First-principles data

Crystal & Case & Method & Remark & Result \\
\hline
amorphous S$_{0.49}$Ge$_{0.3}$Te$_{0.21}$ & - & r2SCAN+rVV10 & a learned potential made the glass & ρ 3.56 g/cm^3 \\
amorphous Ge32Sb15Te53 & - & r2SCAN+rVV10 & a learned potential made the glass; this method failed its lab check; its conductivities tend to be low & Allen–Feldman thermal conductivity κ$_{AF}$ at 300 K 0.167 W/(m K); 300 K thermal diffusivity 0.133 mm²/s \\
amorphous O-La (40 at.% La, balance O) & $\mathrm{N_{i}}$, arithmetic mean over sites & DFT-HSE06 & this method missed its lab check; a learned potential made the glass & E$_{vert}$(0→+1) referenced to the valence band maximum 0.60 eV; vertical (Franck–Condon) 0 → +1 transition level below the CBM 4.19 eV; E$_{vert}$(0→-1) referenced to the valence band maximum 3.78 eV; vertical (Franck–Condon) 0 → -1 transition level below the CBM 1.00 eV; E$_{vert}$(-1→0) referenced to the valence band maximum 0.92 eV; vertical (Franck–Condon) -1 → 0 transition level below the CBM 3.86 eV \\
amorphous Ta61Co22Al9Si8 & - & DFT-r2SCAN & a learned potential made the glass; some cells are partly ordered & specific heat capacity in the harmonic approximation at 100 K 0.124 J g⁻¹ K⁻¹; specific heat capacity in the harmonic approximation at 150 K 0.153 J g⁻¹ K⁻¹; specific heat capacity in the harmonic approximation at 200 K 0.168 J g⁻¹ K⁻¹; specific heat capacity in the harmonic approximation at 250 K 0.177 J g⁻¹ K⁻¹; specific heat capacity in the harmonic approximation at 300 K 0.182 J g⁻¹ K⁻¹; specific heat capacity in the harmonic approximation at 400 K 0.187 J g⁻¹ K⁻¹ \\